{"formula": "SnAs2S", "sg": "#31", "xc": "r²SCAN+rVV10", "density-of-states mass of the electrons [mₑ]": 0.43, "electron mass in the lightest direction [mₑ]": 0.12, "electron mass in the heaviest direction [mₑ]": 0.64, "electrons' distance to the next band at their edge [eV]": 1.24, "density-of-states mass of the holes [mₑ]": 0.48, "hole mass in the lightest direction [mₑ]": 0.13}
{"formula": "ZnBeP2Se6", "sg": "R3", "xc": "r²SCAN+rVV10", "density-of-states mass of the electrons [mₑ]": 0.40, "electron mass in the lightest direction [mₑ]": 0.21, "electron mass in the heaviest direction [mₑ]": 1.72, "electrons' distance to the next band at their edge [eV]": 0.76, "density-of-states mass of the holes [mₑ]": 3.77, "hole mass in the lightest direction [mₑ]": 0.59}
{"formula": "ZrRb2Br6", "sg": "#225", "xc": "r²SCAN+rVV10", "density-of-states mass of the electrons [mₑ]": 8.44, "electron mass in the lightest direction [mₑ]": 1.81, "electron mass in the heaviest direction [mₑ]": 1.81, "electrons' distance to the next band at their edge [eV]": 0.55, "density-of-states mass of the holes [mₑ]": 5.91, "hole mass in the lightest direction [mₑ]": 1.48}
{"formula": "NiTl2SiSe4", "sg": "#140", "xc": "r²SCAN+rVV10", "density-of-states mass of the electrons [mₑ]": 1.308, "electron mass in the lightest direction [mₑ]": 0.202, "electron mass in the heaviest direction [mₑ]": 0.782, "electrons' distance to the next band at their edge [eV]": 0.43, "density-of-states mass of the holes [mₑ]": 0.704, "hole mass in the lightest direction [mₑ]": 0.461}
{"formula": "CuTe2I", "sg": "#14", "xc": "r²SCAN+rVV10", "density-of-states mass of the electrons [mₑ]": 1.48, "electron mass in the lightest direction [mₑ]": 0.72, "electron mass in the heaviest direction [mₑ]": 3.53, "electrons' distance to the next band at their edge [eV]": 0.55, "density-of-states mass of the holes [mₑ]": 5.31, "hole mass in the lightest direction [mₑ]": 1.09}
{"formula": "InHg2Se3I", "sg": "#1", "xc": "r²SCAN+rVV10", "density-of-states mass of the electrons [mₑ]": 0.16, "electron mass in the lightest direction [mₑ]": 0.15, "electron mass in the heaviest direction [mₑ]": 0.20, "electrons' distance to the next band at their edge [eV]": 1.50, "density-of-states mass of the holes [mₑ]": 1.53, "hole mass in the lightest direction [mₑ]": 0.30}
{"formula": "Zn2P2S6", "sg": "C2/m", "xc": "DFT-r2SCAN", "density-of-states mass of the electrons [mₑ]": 0.39, "electron mass in the lightest direction [mₑ]": 0.26, "electron mass in the heaviest direction [mₑ]": 0.93, "electrons' distance to the next band at their edge [eV]": 1.32, "density-of-states mass of the holes [mₑ]": 2.04, "hole mass in the lightest direction [mₑ]": 0.54}
{"formula": "BaZnO2", "sg": "P3121", "xc": "DFT-r2SCAN", "density-of-states mass of the electrons [mₑ]": 0.40, "electron mass in the lightest direction [mₑ]": 0.38, "electron mass in the heaviest direction [mₑ]": 0.42, "electrons' distance to the next band at their edge [eV]": 1.59, "density-of-states mass of the holes [mₑ]": 4.79, "hole mass in the lightest direction [mₑ]": 3.87}
{"formula": "MgTl2Se2", "sg": "#115", "xc": "r²SCAN+rVV10", "density-of-states mass of the electrons [mₑ]": 0.80, "electron mass in the lightest direction [mₑ]": 0.27, "electron mass in the heaviest direction [mₑ]": 0.38, "electrons' distance to the next band at their edge [eV]": 1.32, "density-of-states mass of the holes [mₑ]": 1.47, "hole mass in the lightest direction [mₑ]": 0.40}
{"formula": "AlLiP2Se6", "sg": "#149", "xc": "DFT-r2SCAN", "density-of-states mass of the electrons [mₑ]": 1.61, "electron mass in the lightest direction [mₑ]": 0.57, "electron mass in the heaviest direction [mₑ]": 2.20, "electrons' distance to the next band at their edge [eV]": 0.09, "density-of-states mass of the holes [mₑ]": 2.74, "hole mass in the lightest direction [mₑ]": 1.06}
{"formula": "AgYBaSe3", "sg": "#63", "xc": "r²SCAN+rVV10", "density-of-states mass of the electrons [mₑ]": 0.74, "electron mass in the lightest direction [mₑ]": 0.40, "electron mass in the heaviest direction [mₑ]": 1.10, "electrons' distance to the next band at their edge [eV]": 0.55, "density-of-states mass of the holes [mₑ]": 0.71, "hole mass in the lightest direction [mₑ]": 0.38}
{"formula": "CuNaO", "sg": "#67", "xc": "DFT-r2SCAN", "density-of-states mass of the electrons [mₑ]": 1.191, "electron mass in the lightest direction [mₑ]": 0.459, "electron mass in the heaviest direction [mₑ]": 1.231, "electrons' distance to the next band at their edge [eV]": 1.14, "density-of-states mass of the holes [mₑ]": 1.52, "hole mass in the lightest direction [mₑ]": 0.441}
{"formula": "InCuGeSe4", "sg": "#82", "xc": "DFT-r2SCAN", "density-of-states mass of the electrons [mₑ]": 0.14, "electron mass in the lightest direction [mₑ]": 0.14, "electron mass in the heaviest direction [mₑ]": 0.16, "electrons' distance to the next band at their edge [eV]": 1.26, "density-of-states mass of the holes [mₑ]": 1.27, "hole mass in the lightest direction [mₑ]": 0.88}
{"formula": "orthorhombic SiSe2", "sg": "#72", "xc": "r²SCAN+rVV10", "density-of-states mass of the electrons [mₑ]": 0.75, "electron mass in the lightest direction [mₑ]": 0.50, "electron mass in the heaviest direction [mₑ]": 1.51, "electrons' distance to the next band at their edge [eV]": 1.59, "density-of-states mass of the holes [mₑ]": 2.41, "hole mass in the lightest direction [mₑ]": 1.15}
{"formula": "AgRbTe", "sg": "#129", "xc": "r²SCAN+rVV10", "density-of-states mass of the electrons [mₑ]": 0.18, "electron mass in the lightest direction [mₑ]": 0.18, "electron mass in the heaviest direction [mₑ]": 0.19, "electrons' distance to the next band at their edge [eV]": 0.48, "density-of-states mass of the holes [mₑ]": 3.21, "hole mass in the lightest direction [mₑ]": 0.48}
{"formula": "Ba2H2BrF", "sg": "#156", "xc": "r²SCAN+rVV10", "density-of-states mass of the electrons [mₑ]": 1.69, "electron mass in the lightest direction [mₑ]": 0.76, "electron mass in the heaviest direction [mₑ]": 2.66, "electrons' distance to the next band at their edge [eV]": 0.45, "density-of-states mass of the holes [mₑ]": 1.97, "hole mass in the lightest direction [mₑ]": 0.88}
{"formula": "BaMn2As2", "sg": "I4/mmm", "xc": "DFT-r2SCAN", "density-of-states mass of the electrons [mₑ]": 0.64, "electron mass in the lightest direction [mₑ]": 0.29, "electron mass in the heaviest direction [mₑ]": 0.97, "electrons' distance to the next band at their edge [eV]": 0.45, "density-of-states mass of the holes [mₑ]": 1.69, "hole mass in the lightest direction [mₑ]": 0.48}
{"formula": "SnLaI5", "sg": "#63", "xc": "r²SCAN+rVV10", "density-of-states mass of the electrons [mₑ]": 0.74, "electron mass in the lightest direction [mₑ]": 0.19, "electrons' distance to the next band at their edge [eV]": 0.55, "density-of-states mass of the holes [mₑ]": 0.79, "hole mass in the lightest direction [mₑ]": 0.30, "hole mass in the heaviest direction [mₑ]": 7.82}
{"formula": "double perovskite ZnSr2TeO6", "sg": "#87", "xc": "DFT-r2SCAN", "density-of-states mass of the electrons [mₑ]": 0.35, "electron mass in the lightest direction [mₑ]": 0.33, "electron mass in the heaviest direction [mₑ]": 0.36, "electrons' distance to the next band at their edge [eV]": 3.79, "density-of-states mass of the holes [mₑ]": 3.58, "hole mass in the lightest direction [mₑ]": 1.65}
{"formula": "CsH", "sg": "Pm-3m", "xc": "r²SCAN+rVV10", "density-of-states mass of the electrons [mₑ]": 1.20, "electron mass in the lightest direction [mₑ]": 0.54, "electron mass in the heaviest direction [mₑ]": 0.54, "electrons' distance to the next band at their edge [eV]": 0.00, "density-of-states mass of the holes [mₑ]": 0.51, "hole mass in the lightest direction [mₑ]": 0.54}
{"formula": "InBi2Se4I", "sg": "#160", "xc": "r²SCAN+rVV10", "density-of-states mass of the electrons [mₑ]": 0.64, "electron mass in the lightest direction [mₑ]": 0.40, "electron mass in the heaviest direction [mₑ]": 4.94, "electrons' distance to the next band at their edge [eV]": 0.59, "density-of-states mass of the holes [mₑ]": 6.86, "hole mass in the lightest direction [mₑ]": 1.36}
{"formula": "SnCd3Se5", "sg": "#21", "xc": "r²SCAN+rVV10", "density-of-states mass of the electrons [mₑ]": 0.16, "electron mass in the lightest direction [mₑ]": 0.15, "electron mass in the heaviest direction [mₑ]": 0.20, "electrons' distance to the next band at their edge [eV]": 1.16, "density-of-states mass of the holes [mₑ]": 1.64, "hole mass in the lightest direction [mₑ]": 0.98}
{"formula": "MnMgI6", "sg": "#146", "xc": "r²SCAN+rVV10", "density-of-states mass of the electrons [mₑ]": 2.67, "electron mass in the lightest direction [mₑ]": 1.13, "electron mass in the heaviest direction [mₑ]": 1.71, "electrons' distance to the next band at their edge [eV]": 0.31, "density-of-states mass of the holes [mₑ]": 1.22, "hole mass in the lightest direction [mₑ]": 0.72}
{"formula": "In2ZrCl6", "sg": "P-31m", "xc": "r²SCAN+rVV10", "density-of-states mass of the electrons [mₑ]": 12.25, "electron mass in the lightest direction [mₑ]": 4.57, "electron mass in the heaviest direction [mₑ]": 10.1, "electrons' distance to the next band at their edge [eV]": 0.00, "density-of-states mass of the holes [mₑ]": 0.97, "hole mass in the lightest direction [mₑ]": 0.48}